Computed values

We ran r2SCAN+D4 on h-BN [P6_3/mmc, hexagonal] and found that its bulk elastic modulus is 142 GPa. In experiments on it, the bulk modulus is 36.7 GPa (h-BN).

We ran r²SCAN on strontium platinum oxide (Sr2Pt3O8) [C2/m, monoclinic] and found that its bulk elastic modulus is 125 GPa.

We ran r²SCAN on titanium technetium antimonide (TiTc2Sb) [Fm-3m, cubic] and found that its bulk elastic modulus is 227 GPa.

When intermetallic Fe3Al4 [I4/mmm, tetragonal] is calculated with r²SCAN, the bulk elastic modulus is 140 GPa.

When lanthanum nickel arsenide (LaNi2As2) [P4/nmm, tetragonal] is calculated with r²SCAN, the bulk elastic modulus is 124 GPa.

We ran r2SCAN+rVV10 on Cd3S2Se [Fdd2, orthorhombic] and found that its bulk elastic modulus is 60 GPa.

We ran r²SCAN on Cu6ScO8 [Fm-3m] and found that its bulk elastic modulus is 152 GPa.

We ran r²SCAN on CPbZr2 MAX phase and found that its bulk elastic modulus is 125 GPa.

We ran r2SCAN+D4 on Bi4As2Se3 [P-3m1] and found that its bulk elastic modulus is 36 GPa.

We ran r²SCAN on perovskite EuH3Li and found that its bulk elastic modulus is 49 GPa.

When ScMg2Cu [Cmcm] is calculated with r²SCAN, the bulk elastic modulus is 60 GPa.

When Mn2Co3Al [Cmmm] is calculated with r²SCAN, the bulk elastic modulus is 197 GPa.